Computed values

With r²SCAN, we obtain for tetragonal PdSrTeF (space group P4/nmm, no. 129) a volume per atom of 21.2 Å^3/atom.
With r2SCAN+rVV10, we obtain for trigonal CaBaP2O6 (space group P312, no. 149) a density of 3.50 g/cm^3, an E_compound − E_competing phases of 58 meV per atom and an atomisation energy per atom of 5.81 eV/atom.
Calculations on monoclinic Ge3VO8H (space group Pm, no. 6) with HSE yield a computed bandgap of 2.71 eV.
With r²SCAN, we obtain for Y2ScIr (space group P21/c) a volume per atom of 25.4 Å^3/atom.